According to DFT (PBEsol), KNaCa2Br6 (R3) has a hole conductivity effective mass (directional harmonic mean) of 1.002 m0, a G_VRH of 8.06 GPa, an aggregate Young's modulus Y (VRH) of 21.56 GPa, a C11 of 33.14 GPa, a C12 of 18.47 GPa and a C13 of 17.31 GPa.